crystal, symmetry, case, theory, calculated VBM–CBM gap [eV]
B2NAs, P-4m2, +0.8% uniaxial strain along [001], HSE06, 0.69